First-principles data

clean (110) surface of GaAs, surface As atom (bonded to 3 Ga, and to C of the adsorbate; 0.4 Å below the adsorbate-free surface's top heavy atom) beside intact adsorbed hexafluoroacetylacetone (enol), coverage 0.74 per nm² / r2SCAN ΔSCF on r2SCAN+rVV10 geometries (remark: its lab check passed, but had no case like this; its calibration, in a metal, may not carry over) / E_B(As 3d5/2) (adsorbate-free surface E_vac = 0, calibrated to one experimental line): 46.25 eV